Simulation summary

formula & symmetry & case & method & remark & result & measured \\
\hline
SbGaP$_{2}$ & P3m1 & - & PBE+D3(BJ) & - & ΔE$_{f}$ 0.06 eV/atom & - \\
zinc-blende gallium monoarsenide & F-43m & +3% shear strain between [110] and [001] & MACE-MPA-0 (machine-learned potential) & - & lowest zone-center optical phonon frequency (negative if imaginary) 245.2 cm^-1 & - \\
Ag$_{2}$NiSn & Fm-3m & on the lattice of Cu2NiSn & PBEsol & - & D(E) averaged from about 0.2 eV below to about 0.2 eV above E$_{F}$ 0.357 states/eV per atom; Fermi velocity averaged over the Fermi surface 8.987 10⁵ m/s; largest single-site spin moment (m$_{max}$) 0.000 Bohr magnetons & - \\
AgGaOSe & Pmm2 & at 2 GPa & PBE+D3(BJ) & - & cell volume per atom 17.6 Å^3/atom & - \\
aluminium thiophosphate (AlPS$_{4}$) & I222 & +2.4% biaxial strain in the (001) plane, other dimensions held & r²SCAN+D3(BJ) & - & lowest zone-center optical phonon frequency (negative if imaginary) 66.89 cm^-1 & - \\
TlTi$_{5}$Se$_{8}$ & C2/m & - & LDA & - & D(E) averaged from about 0.4 eV below to about 0.4 eV above E$_{F}$ 0.649 states/eV per atom & - \\
RbBe$_{2}$BO$_{3}$F$_{2}$ & R32 & -1% uniaxial strain along [0001] & mBJ & - & m$_{h}$* (harmonic average over directions) 3.972 m_0 & - \\
Na$_{3}$AgO & Pm-3m & -2.4% biaxial strain in the (001) plane & PBEsol & - & lowest zone-center optical phonon frequency (negative if imaginary) 89.80 cm^-1 & - \\
MoWN$_{2}$ & P-6m2 & +2% biaxial strain in the (0001) plane & PBEsol & - & cell parameter a 2.906 Å; c lattice constant 11.27 Å; D$_{calc}$ 12.41 g/cm^3; average nearest-neighbor distance 2.169 Å; shortest W–X distance (X in the first shell) 2.154 Å; maximum distance from W to its first-shell neighbors 2.197 Å & - \\
KIn$_{2}$CP & P4mm & -2.25% biaxial strain in the (110) plane, other dimensions held & PBEsol+SOC & doubtful & D(E) averaged from about 0.2 eV below to about 0.2 eV above E$_{F}$ 0.141 states/eV per atom & - \\
In4Al4As7Sb & Pm & -0.5% biaxial strain in the (001) plane & MACE-MPA-0 (machine-learned potential) & - & cell volume per atom 26.9 Å^3/atom & - \\
Cd4S2SeTe & R3m & -2% biaxial strain in the (0001) plane & PBEsol & - & lattice strain perpendicular to the (0001) planes 1.808 % & - \\
germanium (Ge) & Cmcm & - & PBE & doubtful: the gap is so narrow that the bands may be crossed or inverted & computed energy band gap 0.08 eV & - \\
ScInN2 & R-3m & -0.8% uniaxial strain along [0001] & PBEsol & - & average transverse strain 0.168 % & - \\
MgCdO$_{2}$ & P4/mmm & - & HSE06+SOC & - & computed energy band gap 1.90 eV & - \\
MgCdAl4O8 & F-43m & - & HSE06 & - & computed energy band gap 5.33 eV & - \\
V$_{2}$TaNbO$_{8}$ & C222 & - & PBE & - & magnetic moment 0.32 μ_B/atom & - \\
cubic cesium tribromogermanate & Pm-3m & - & LDA & - & electron effective mass m* 0.11 m_0 & - \\
RbGaO$_{2}$ & Fd-3m & -1% biaxial strain in the (001) plane & PET-OMat-S (machine-learned potential) & - & cell volume per atom 18.8 Å^3/atom & - \\
GaNbC2 & R3m & - & PBE & - & ΔE$_{f}$ 0.30 eV/atom & - \\
BiAsPI & P3m1 & at 0.5 GPa & PBEsol & - & cell volume per atom 25.9 Å^3/atom & - \\
KInSe2 & I-42d & +2% biaxial strain in the (001) plane & PBEsol+D3(BJ) & - & m$_{h}$* (harmonic average over directions) 0.566 m_0 & - \\
TiSi$_{2}$C$_{3}$ & I-4m2 & - & PBE & - & lowest zone-center optical phonon frequency (negative if imaginary) 213.3 cm^-1 & - \\
Rb$_{4}$Au$_{7}$Sn$_{2}$ & R-3m & -0.75% uniaxial strain along [0001] & r2SCAN & - & D(E) averaged from about 0.4 eV below to about 0.4 eV above E$_{F}$ 0.250 states/eV per atom; elastic strain energy 0.256 meV per atom; σ (uniaxial, tension positive) -0.321 GPa & - \\
PtCu & P3m1 & +2.25% biaxial strain in the (0001) plane & RPBE & - & D(E) averaged from about 0.2 eV below to about 0.2 eV above E$_{F}$ 0.610 states/eV per atom & - \\
WC-type VN & P-6m2 & - & vdW-DF-cx & doubtful & D(E) averaged from about 0.2 eV below to about 0.2 eV above E$_{F}$ 0.147 states/eV per atom & - \\
CuAu-type InGaAs$_{2}$ & - & at 6 GPa & PBEsol & - & computed lowest direct bandgap 0.290 eV & Ga0.5In0.5As (alloy, F-43m): band gap 0.72 eV (polycrystal, 300 K, direct, n = 5e16 to 2.5e18 cm-3, photoconductivity) \\
L12 Pt$_{3}$Zn & - & - & LDA & - & B$_{0}$ 263 GPa & - \\
Ta$_{2}$PSbS$_{2}$ & Cm & +2.25% shear strain between [010] and [100] & PW91 & - & D(E) averaged from about 0.2 eV below to about 0.2 eV above E$_{F}$ 0.329 states/eV per atom & - \\
Ge2ZrSnO6 & R3m & +1% biaxial strain in the (10-10) plane & LDA & doubtful & m$_{h}$* (harmonic average over directions) 1.945 m_0 & - \\
Fe$_{4}$Pt & I4/mmm & - & EAM (force field) & - & VRH shear modulus G 86.41 GPa; E$_{VRH}$ 228.0 GPa; Poisson's ratio (Hill) 0.319; aggregate compressional wave velocity V$_{P}$ 5.228 km/s; v$_{t}$ (polycrystal) 2.693 km/s; elastic-constant Debye temperature T$_{D}$ 395.9 K & - \\
chromic sulfide (Cr$_{2}$S$_{3}$) & R-3 & on the lattice of Cr2Se3 & r2SCAN & - & magnetic moment 0.00 μ_B/atom & - \\